Relaxed structures from a DFT study of interstitial C at the C core of the 90° Shockley partial in SiC (F-43m)

They can include metastable forms and reference structures, such as a clean host or a free molecule. Learned potentials proposed many of the starting structures, and made any amorphous part.

The defect in the perfect supercell (C289Si288, charge +1, net moment 1 μB), relaxed in r2SCAN:
577
Lattice="16.0065 -15.0911 0 16.0065 15.0911 0 0 0 12.3218" pbc="T T T"
C 16.002 -13.209 0.003
Si 17.777 -12.582 0.006
C 12.447 -10.693 0.001
C 17.773 -10.695 0.009
Si 14.223 -10.064 0.004
Si 19.543 -10.067 0.016
C 8.893 -8.177 0
C 14.223 -8.178 0.004
C 19.517 -8.18 0.027
Si 10.671 -7.55 0.002
Si 15.997 -7.548 0.007
Si 21.267 -7.542 0.049
C 10.671 -5.664 0.004
C 16.002 -5.662 0.005
C 21.325 -5.657 0.008
Si 7.116 -5.036 0.002
Si 12.449 -5.037 0.005
Si 17.776 -5.03 0.005
Si 23.103 -5.023 0.001
C 7.115 -3.15 0.004
C 12.45 -3.151 0.006
C 17.781 -3.144 0.001
Si 3.558 -2.519 0.001
Si 8.894 -2.528 0.007
Si 14.227 -2.52 0.004
C 3.556 -0.633 0.003
C 8.895 -0.642 0.011
C 14.229 -0.633 0.005
Si 5.334 -0.009 0.007
Si 10.679 -0.03 0.02
Si 16.006 -0.002 0.001
C 10.687 1.846 0.035
C 5.333 1.88 0.009
C 16.008 1.884 -0.001
Si 7.111 2.499 0.013
Si 12.457 2.502 0.009
Si 28.454 2.513 0
C 7.109 4.393 0.015
C 12.455 4.396 0.002
Si 8.892 4.998 0.038
C 21.344 9.429 -0.001
Si 16.005 15.088 0
C 8.882 6.9 0.054
Si 15.113 -12.579 1.543
C 15.111 -10.694 1.545
Si 11.559 -10.063 1.542
Si 16.885 -10.064 1.549
C 11.558 -8.178 1.543
Si 8.005 -7.548 1.54
Si 13.335 -7.55 1.545
C 8.005 -5.663 1.542
C 13.337 -5.664 1.545
C 18.663 -5.658 1.547
C 24.002 -5.659 1.533
Si 9.783 -5.037 1.544
Si 15.113 -5.033 1.545
Si 20.437 -5.022 1.546
Si 25.785 -5.03 1.53
C 9.784 -3.151 1.547
C 4.448 -3.146 1.541
C 15.116 -3.147 1.544
C 20.446 -3.139 1.539
C 25.786 -3.146 1.53
Si 6.226 -2.521 1.544
Si 16.892 -2.515 1.542
Si 22.224 -2.508 1.532
Si 27.566 -2.516 1.533
C 0.889 -0.631 1.54
C 6.226 -0.633 1.546
C 16.895 -0.63 1.54
C 22.228 -0.626 1.532
C 27.565 -0.631 1.535
Si 2.667 -0.003 1.543
Si 8.005 -0.01 1.549
Si 13.342 -0.008 1.547
Si 18.672 0.002 1.537
Si 24.008 0.001 1.533
Si 29.344 -0.002 1.538
C 2.665 1.884 1.545
C 13.344 1.881 1.547
C 18.674 1.887 1.536
C 24.009 1.886 1.535
C 29.343 1.883 1.54
Si 4.442 2.51 1.549
Si 15.122 2.511 1.541
Si 20.452 2.518 1.534
Si 25.787 2.514 1.537
C 15.122 4.398 1.536
C 20.454 4.403 1.535
C 25.787 4.399 1.539
Si 11.565 5.023 1.541
Si 16.901 5.029 1.535
Si 22.233 5.03 1.536
C 11.558 6.912 1.516
C 16.901 6.915 1.531
C 22.234 6.915 1.537
Si 13.342 7.543 1.527
Si 18.68 7.545 1.534
C 13.339 9.429 1.529
C 18.677 9.431 1.536
Si 15.121 10.06 1.533
Si 20.456 10.058 1.539
C 15.117 11.945 1.535
Si 16.897 12.574 1.538
C 20.447 -10.692 1.551
C 16.877 -8.177 1.553
C 22.214 -8.174 1.558
Si 18.644 -7.545 1.56
Si 23.993 -7.543 1.576
Si 11.563 -2.528 1.55
C 11.566 -0.645 1.556
C 8.005 1.88 1.552
Si 9.787 2.496 1.56
C 9.787 4.387 1.567
Si 6.215 5.027 1.557
C 16.006 -13.207 3.083
Si 17.783 -12.578 3.086
C 12.447 -10.692 3.082
C 17.782 -10.691 3.088
Si 14.224 -10.063 3.085
Si 19.556 -10.062 3.091
C 8.893 -8.177 3.08
C 14.221 -8.178 3.088
C 19.552 -8.174 3.092
Si 10.67 -7.549 3.083
Si 15.994 -7.547 3.091
Si 21.324 -7.541 3.094
C 10.672 -5.664 3.084
C 16 -5.661 3.087
C 21.333 -5.654 3.081
Si 7.117 -5.034 3.082
Si 12.449 -5.037 3.087
Si 17.774 -5.028 3.085
Si 23.108 -5.017 3.068
C 12.452 -3.152 3.089
C 7.116 -3.147 3.084
C 17.78 -3.142 3.082
C 23.114 -3.135 3.07
C 28.456 -3.145 3.073
Si 3.559 -2.517 3.081
Si 8.895 -2.521 3.086
Si 14.228 -2.52 3.086
Si 19.555 -2.508 3.078
Si 24.896 -2.51 3.07
C 3.558 -0.63 3.083
C 8.895 -0.633 3.089
C 14.23 -0.633 3.086
C 19.561 -0.624 3.077
C 24.897 -0.627 3.073
C 30.234 -0.63 3.078
Si 0 -0.001 3.08
Si 5.336 -0.004 3.086
Si 10.675 -0.01 3.092
Si 16.008 -0.002 3.081
Si 21.337 0.01 3.071
Si 26.677 0.001 3.075
C 5.336 1.885 3.088
C 10.675 1.88 3.098
C 16.01 1.884 3.08
C 21.34 1.892 3.073
C 26.676 1.885 3.078
Si 7.114 2.51 3.091
Si 12.454 2.509 3.086
Si 17.788 2.515 3.077
Si 23.12 2.518 3.075
Si 28.454 2.514 3.08
C 7.114 4.401 3.094
C 12.454 4.398 3.08
C 17.789 4.4 3.074
C 23.121 4.402 3.077
Si 8.893 5.023 3.1
Si 14.235 5.027 3.075
Si 19.568 5.031 3.075
Si 24.899 5.03 3.079
C 8.896 6.913 3.081
C 14.235 6.914 3.063
C 19.57 6.916 3.073
Si 10.677 7.546 3.061
Si 16.016 7.545 3.069
Si 21.348 7.545 3.076
C 10.671 9.431 3.067
C 16.01 9.431 3.072
C 21.346 9.431 3.079
Si 12.453 10.062 3.07
Si 17.79 10.06 3.076
C 17.787 11.946 3.078
Si 14.23 12.576 3.075
Si 15.117 -12.577 4.623
C 15.116 -10.691 4.625
C 20.453 -10.688 4.631
Si 11.559 -10.062 4.622
Si 16.893 -10.061 4.628
C 11.558 -8.177 4.624
C 16.891 -8.175 4.629
C 22.228 -8.169 4.629
Si 8.005 -7.548 4.62
Si 13.334 -7.549 4.627
Si 18.664 -7.543 4.63
Si 24.001 -7.532 4.585
C 8.005 -5.661 4.622
C 13.337 -5.663 4.627
C 18.666 -5.657 4.624
C 24.002 -5.645 4.604
Si 9.783 -5.035 4.624
Si 15.113 -5.032 4.627
Si 20.438 -5.02 4.616
Si 25.787 -5.022 4.604
C 4.45 -3.144 4.621
C 9.784 -3.148 4.626
C 15.117 -3.146 4.626
C 20.447 -3.136 4.616
C 25.787 -3.139 4.611
Si 6.228 -2.518 4.624
Si 11.562 -2.522 4.627
Si 16.893 -2.514 4.623
Si 22.219 -2.489 4.602
Si 27.569 -2.511 4.612
C 0.891 -0.629 4.621
C 6.227 -0.629 4.626
C 11.563 -0.634 4.63
C 16.896 -0.629 4.622
C 22.226 -0.612 4.609
C 27.567 -0.628 4.616
Si 2.669 -0.001 4.623
Si 8.005 -0.004 4.628
Si 13.342 -0.005 4.625
Si 18.673 0.003 4.618
Si 24.007 0.009 4.612
Si 29.346 0.001 4.618
C 2.669 1.887 4.626
C 8.006 1.886 4.632
C 13.343 1.882 4.624
C 18.675 1.888 4.617
C 24.009 1.891 4.615
C 29.345 1.886 4.62
Si 4.446 2.514 4.628
Si 9.784 2.512 4.634
Si 15.122 2.511 4.619
Si 20.453 2.518 4.616
Si 25.788 2.517 4.617
C 9.785 4.404 4.645
C 15.123 4.398 4.613
C 20.454 4.403 4.616
C 25.788 4.401 4.619
Si 6.222 5.031 4.631
Si 11.568 5.027 4.619
Si 16.904 5.029 4.613
Si 22.233 5.031 4.617
C 11.575 6.916 4.594
C 16.912 6.916 4.605
C 22.234 6.916 4.618
Si 13.357 7.546 4.601
Si 18.687 7.546 4.611
C 13.345 9.432 4.609
C 18.681 9.432 4.615
Si 15.126 10.063 4.612
Si 20.459 10.06 4.619
C 15.121 11.948 4.615
Si 16.9 12.577 4.618
Si 23.091 -4.962 6.113
C 23.108 -3.1 6.135
Si 24.897 -2.495 6.145
C 8.905 6.931 6.107
C 14.271 6.915 6.126
Si 16.037 7.547 6.141
Si 10.7 7.556 6.123
C 10.676 9.438 6.147
Si 12.463 10.068 6.148
C 16.008 -13.204 6.163
Si 17.785 -12.576 6.165
C 12.449 -10.69 6.162
C 17.787 -10.688 6.169
Si 14.226 -10.062 6.164
Si 19.563 -10.06 6.171
C 8.893 -8.176 6.161
C 14.225 -8.176 6.166
C 19.561 -8.171 6.171
Si 10.67 -7.548 6.163
Si 16 -7.546 6.168
Si 21.328 -7.533 6.161
C 10.671 -5.663 6.164
C 16.003 -5.66 6.166
C 21.334 -5.645 6.155
Si 7.117 -5.034 6.162
Si 12.449 -5.035 6.166
Si 17.778 -5.028 6.165
C 7.116 -3.147 6.164
C 12.451 -3.149 6.167
C 17.783 -3.143 6.163
C 28.46 -3.14 6.153
Si 3.562 -2.515 6.161
Si 8.895 -2.522 6.165
Si 14.228 -2.519 6.165
Si 19.559 -2.509 6.158
C 3.56 -0.628 6.164
C 8.895 -0.633 6.167
C 14.23 -0.632 6.165
C 19.562 -0.626 6.158
C 24.899 -0.617 6.152
C 30.237 -0.627 6.158
Si 0.003 0.001 6.16
Si 5.338 -0.002 6.166
Si 10.674 -0.009 6.169
Si 16.008 -0.002 6.162
Si 21.339 0.008 6.155
Si 26.679 0.007 6.155
C 5.338 1.888 6.17
C 10.675 1.883 6.172
C 16.009 1.885 6.16
C 21.341 1.891 6.157
C 26.678 1.89 6.157
Si 7.115 2.511 6.171
Si 12.457 2.509 6.163
Si 17.787 2.515 6.158
Si 23.12 2.518 6.157
Si 28.456 2.517 6.16
C 7.118 4.405 6.175
C 12.456 4.397 6.158
C 17.788 4.402 6.155
C 23.121 4.402 6.158
Si 8.888 5.037 6.181
Si 14.242 5.027 6.152
Si 19.567 5.031 6.156
Si 24.899 5.03 6.16
C 19.569 6.917 6.155
Si 21.347 7.545 6.158
C 16.019 9.434 6.15
C 21.346 9.431 6.159
Si 17.796 10.063 6.155
C 17.791 11.949 6.158
Si 14.234 12.58 6.155
Si 23.947 -7.373 7.495
C 23.981 -5.544 7.641
C 11.669 6.912 7.619
Si 15.117 -12.575 7.703
C 15.117 -10.69 7.704
C 20.462 -10.682 7.714
Si 11.559 -10.062 7.702
Si 16.892 -10.061 7.707
C 11.559 -8.177 7.703
C 16.891 -8.175 7.707
C 22.254 -8.152 7.718
Si 8.005 -7.548 7.701
Si 13.336 -7.548 7.705
Si 18.664 -7.543 7.708
C 8.005 -5.662 7.702
C 13.338 -5.663 7.706
C 18.669 -5.658 7.704
Si 9.783 -5.036 7.704
Si 15.114 -5.032 7.706
Si 20.442 -5.022 7.699
Si 25.796 -4.991 7.671
C 4.449 -3.146 7.702
C 9.783 -3.149 7.705
C 15.117 -3.146 7.705
C 20.45 -3.139 7.699
C 25.792 -3.121 7.687
Si 6.227 -2.521 7.704
Si 11.562 -2.523 7.706
Si 16.893 -2.515 7.703
Si 22.225 -2.501 7.693
Si 27.574 -2.499 7.69
C 0.892 -0.626 7.701
C 6.226 -0.633 7.707
C 11.563 -0.637 7.707
C 16.896 -0.629 7.702
C 22.229 -0.621 7.697
C 27.57 -0.62 7.695
Si 2.67 0 7.704
Si 8.006 -0.013 7.708
Si 13.342 -0.006 7.705
Si 18.673 0.002 7.699
Si 24.009 0.006 7.695
Si 29.349 0.006 7.698
C 2.669 1.889 7.706
C 8.005 1.879 7.713
C 13.342 1.882 7.704
C 18.675 1.887 7.698
C 24.009 1.889 7.697
C 29.346 1.889 7.7
Si 4.446 2.514 7.709
Si 9.79 2.495 7.712
Si 15.122 2.512 7.7
Si 20.453 2.518 7.697
Si 25.788 2.517 7.698
C 9.784 4.41 7.739
C 15.123 4.4 7.696
C 20.454 4.402 7.697
C 25.788 4.401 7.7
Si 6.237 5.031 7.713
Si 11.586 5.025 7.702
Si 16.903 5.03 7.695
Si 22.233 5.03 7.698
C 16.906 6.917 7.692
C 22.233 6.916 7.699
Si 18.684 7.546 7.696
Si 13.419 7.55 7.657
C 13.361 9.438 7.686
C 18.68 9.432 7.697
Si 15.138 10.069 7.69
Si 20.458 10.059 7.7
C 15.126 11.953 7.695
Si 16.904 12.579 7.698
C 9.164 7.298 8.781
Si 10.92 7.634 9.132
C 16.007 -13.204 9.243
Si 17.783 -12.577 9.246
C 12.448 -10.691 9.242
C 17.782 -10.69 9.248
Si 14.225 -10.063 9.244
C 8.893 -8.177 9.241
C 14.225 -8.177 9.245
C 19.555 -8.175 9.247
Si 10.67 -7.549 9.243
Si 15.999 -7.547 9.246
C 10.671 -5.663 9.245
C 16.003 -5.661 9.246
C 21.332 -5.654 9.242
Si 7.116 -5.035 9.243
Si 12.449 -5.036 9.246
Si 17.778 -5.029 9.245
Si 23.101 -5.016 9.227
C 7.115 -3.149 9.245
C 12.45 -3.15 9.246
C 17.783 -3.144 9.243
C 23.117 -3.137 9.236
C 28.469 -3.123 9.231
Si 3.558 -2.521 9.242
Si 8.894 -2.526 9.246
Si 14.227 -2.519 9.245
Si 19.559 -2.511 9.24
Si 24.897 -2.509 9.232
C 3.553 -0.636 9.245
C 8.894 -0.639 9.249
C 14.229 -0.632 9.245
C 19.562 -0.627 9.239
C 24.898 -0.627 9.235
C 30.239 -0.623 9.238
Si 0.003 0.003 9.241
Si 5.329 -0.018 9.248
Si 10.675 -0.019 9.249
Si 16.007 -0.002 9.242
Si 21.339 0.005 9.237
Si 26.677 0.003 9.236
C 16.008 1.885 9.241
C 21.341 1.889 9.237
C 26.677 1.886 9.239
Si 12.457 2.503 9.246
Si 17.787 2.515 9.238
Si 23.12 2.517 9.238
Si 28.455 2.515 9.241
C 12.459 4.394 9.241
C 17.788 4.401 9.237
C 23.121 4.401 9.239
Si 14.241 5.027 9.236
Si 19.567 5.031 9.237
Si 24.899 5.029 9.24
C 14.246 6.916 9.228
C 19.568 6.916 9.237
Si 16.025 7.546 9.234
Si 21.346 7.544 9.239
C 16.015 9.432 9.234
C 21.344 9.43 9.241
C 10.71 9.485 9.216
Si 12.492 10.098 9.227
Si 17.793 10.06 9.237
C 17.787 11.945 9.239
Si 14.241 12.588 9.236
Si 19.556 -10.062 9.251
Si 21.321 -7.533 9.257
C 5.32 1.866 9.252
C 10.677 1.868 9.255
Si 7.093 2.462 9.256
C 7.076 4.346 9.267
Si 8.891 4.765 9.35
C 8.622 6.534 9.702
C 11.552 6.911 10.743
Si 15.114 -12.578 10.784
C 15.113 -10.693 10.785
C 20.431 -10.703 10.797
Si 11.559 -10.063 10.783
Si 16.888 -10.064 10.788
C 11.559 -8.178 10.784
C 16.887 -8.177 10.787
C 22.112 -8.187 10.843
Si 8.005 -7.549 10.782
Si 13.335 -7.549 10.785
Si 18.658 -7.546 10.791
C 8.004 -5.663 10.783
C 13.337 -5.663 10.786
C 18.667 -5.66 10.786
C 23.995 -5.689 10.766
Si 9.783 -5.037 10.785
Si 15.113 -5.033 10.786
Si 20.439 -5.025 10.785
Si 25.79 -5.043 10.77
C 9.783 -3.151 10.787
C 25.783 -3.156 10.769
C 4.447 -3.149 10.783
C 15.116 -3.147 10.785
C 20.448 -3.142 10.78
Si 6.225 -2.525 10.786
Si 11.562 -2.526 10.788
Si 16.892 -2.516 10.783
Si 22.224 -2.508 10.775
Si 27.567 -2.515 10.774
C 0.888 -0.632 10.782
C 6.223 -0.64 10.788
C 11.563 -0.64 10.791
C 16.895 -0.63 10.782
C 22.229 -0.626 10.777
C 27.564 -0.631 10.777
Si 2.665 -0.006 10.785
Si 8.003 -0.024 10.793
Si 13.341 -0.008 10.787
Si 18.672 0.001 10.779
Si 24.008 0.002 10.776
Si 29.345 -0.001 10.779
C 2.66 1.879 10.788
C 8.004 1.862 10.797
C 13.341 1.881 10.786
C 18.674 1.887 10.778
C 24.009 1.886 10.778
C 29.343 1.884 10.781
Si 9.804 2.437 10.826
Si 4.434 2.502 10.793
Si 15.121 2.511 10.781
Si 20.453 2.517 10.777
Si 25.787 2.515 10.779
C 15.121 4.399 10.778
C 20.454 4.402 10.777
C 25.788 4.4 10.78
Si 6.189 5.008 10.812
Si 11.573 5.007 10.781
Si 16.902 5.029 10.777
Si 22.232 5.03 10.779
C 16.903 6.915 10.776
C 22.233 6.915 10.78
Si 13.36 7.543 10.771
Si 18.681 7.545 10.777
C 13.345 9.431 10.77
C 18.678 9.43 10.778
Si 15.129 10.062 10.775
Si 20.456 10.057 10.781
C 15.12 11.947 10.777
Si 16.899 12.574 10.78
C 9.822 4.3 10.863
Si 23.825 -7.545 10.989
C 23.116 -3.144 12.313
C 28.454 -3.148 12.313
Si 19.557 -2.511 12.32
Si 24.897 -2.517 12.312
C 19.561 -0.627 12.319
C 24.897 -0.632 12.314
C 30.232 -0.632 12.319
Si 21.339 0.004 12.316
Si 26.676 -0.001 12.317
C 21.341 1.888 12.317
C 26.676 1.884 12.319
Si 17.787 2.515 12.318
Si 23.12 2.516 12.318
C 17.788 4.401 12.317
C 23.121 4.401 12.319
Si 14.236 5.024 12.319
Si 19.567 5.03 12.317
Si 24.899 5.029 12.321
C 14.231 6.913 12.311
C 19.567 6.916 12.317
Si 10.662 7.547 12.302
Si 16.015 7.544 12.314
Si 21.346 7.544 12.319
C 10.668 9.426 12.308
C 16.01 9.43 12.316
Si 12.452 10.06 12.312
Si 17.79 10.059 12.318
C 17.786 11.945 12.32
Si 14.229 12.575 12.317
